First-principles data

| Compound | Symmetry | System | Functional | Remark | Result |
|---|---|---|---|---|---|
| (110) CsAuC2 surface | P4/mmm, tetragonal | 16.7 Å thick | TASK | - | conduction band minimum below the vacuum level 1.58 eV |
| CaMnFeSi2 | I-4m2, tetragonal | Cr at the Fe position, 1 in every 5 substituted | HSE06 | doubtful: it includes the strain energy of another functional's geometry | energy of substitution -0.38 eV |
| SrMg9Y2 | C2/m, monoclinic | - | r²SCAN | - | average DOS within approximately ±0.4 eV of the Fermi level 0.738 states/eV per atom |
| RhCu | I41/amd, tetragonal | - | HSE06 | doubtful: it includes the strain energy of another functional's geometry | E_f 0.06 eV per atom |
| FeCo4 | - | (0001) film, about 8 Å thick ({111} on the underlying cubic axes) | LDA (VWN) | - | average DOS within approximately ±0.2 eV of the Fermi level 1.162 states/eV per atom; near-EF spin polarization -71.37 %; highest spin moment of any atom 2.555 Bohr magnetons |
| (100) InGaSSe surface | Pmn21, orthorhombic | 5.8 Å thick | HISS | - | IP 6.28 eV |
| CaIn2Bi2 | P63/mmc, hexagonal | Mg at the Ca position, 1 in every 6 substituted | r²SCAN | doubtful: it includes the strain energy of another functional's geometry | energy of substitution 1.93 eV |
| La3Cu2Zn7 | C2/m, monoclinic | Pd at the Cu position, 1 in every 6 substituted | HSE06 | - | energy of substitution -1.23 eV |
| Ta3MoC4 | Pm-3m, cubic | - | r²SCAN | - | average DOS within approximately ±0.4 eV of the Fermi level 0.400 states/eV per atom |
| Y3SnC | Pm-3m | - | r²SCAN | - | average DOS within approximately ±0.4 eV of the Fermi level 0.416 states/eV per atom |
| Ta3Fe8Sn | R3m, rhombohedral | - | r²SCAN | - | net spin moment 1.29 μB/atom |
| Rb2Pt3Se4 | Fmmm, orthorhombic | - | r²SCAN | - | theoretical widest gap in the density of states around EF 1.270 eV; theoretical HOMO-LUMO gap 1.270 eV |
| ZrTaNbN | P4/nmm, tetragonal | - | HSE06 | - | average DOS within approximately ±0.4 eV of the Fermi level 0.482 states/eV per atom; mixing energy relative to ZrNb2N and ZrTa2N in the P4/nmm structure -4.605 meV atom⁻¹ |
| (001) VCuAl surface | P4/nmm, tetragonal | 8.4 Å thick | r²SCAN | - | average DOS within approximately ±0.2 eV of the Fermi level 0.557 states/eV per atom |
| Sr2TiCrO6 | Fm-3m, cubic | S at the O position, 1 in every 24 substituted | r²SCAN | - | average DOS within approximately ±0.4 eV of the Fermi level 0.183 states/eV per atom; near-EF spin polarization 98.88 %; total spin moment ms of the cell 8 Bohr magnetons; highest spin moment of any atom 1.915 Bohr magnetons |
| (11-20) Sc3O surface | P6322, hexagonal | 11.1 Å thick | HSE06 | doubtful: it includes the strain energy of another functional's geometry | E_surf 1.47 J m-2 |